Simulation summary

When AgCuNiSn [P21/m] is calculated with DFT (PBEsol), the average volume per atom is 14.7 Å³/atom.
We ran DFT (PBEsol) on Cu4LaSb3O4S2Se2 [I4mm] and found that its average volume per atom is 15.8 Å³/atom.